amorphous multicomponent oxide with In, Ga and Zn cations in a mole ratio of 2:1:3, O atom (bonded to 1 Ga and 2 Zn; 2.84 Å from the defect) at an O vacancy holding one H (charge +1; as H on metal; the missing O was bonded to 1 In, 1 Ga and 1 Zn; nearest metals Zn at 1.9 Å, In at 2.2 Å, In at 3.0 Å, Zn at 3.1 Å and Zn at 3.1 Å) by LAK on r2SCAN geometries (remark: such values missed their lab check; a learned potential made the glass; includes a lasting rearrangement of the glass) → quadrupole coupling C_Q of ¹⁷O -3.41 MHz
bare Cu2O(111), reaction TiCl4 → TiCl3* + Cl* (dissociative adsorption), 1.24 nm² cell by r2SCAN+rVV10 (remark: not checked against measurements) → reaction energy (from the separated reactants to the product, at the best site found) -3.51 eV